Calculations on cadmium zinc sulfide (CdZn6S7) (R3m, no. 160) (+5.4% shear strain between [11-20] and [0001]) with PBE0 yield a theoretical bandgap of 3.39 eV.
With hybrid DFT (HSE06), we obtain for InHOSe (P2_1/m, no. 11) (on the lattice of LuHOSe) a theoretical bandgap of 0.65 eV.
Calculations on intermetallic ScZn5 (F-43m, no. 216) (on the lattice of ScCu5) with DFT (r2SCAN) yield a theoretical bandgap of 0.00 eV.
With GW (G0W0@r2SCAN), we obtain for NaHS (I4/m, no. 87) (-2.4% biaxial strain in the (001) plane) a theoretical bandgap of 5.00 eV.